Computed values

Task: estimate the PBE+U result for Co$_{2}$BiAsO$_{6}$ (space group Cmcm).
Answer: formation energy -1.56 eV per atom

Task: estimate the DFT-PBEsol result for Mg$_{2}$PbSi (space group P6$_{3}$/mmc).
Answer: formation energy 0.34 eV per atom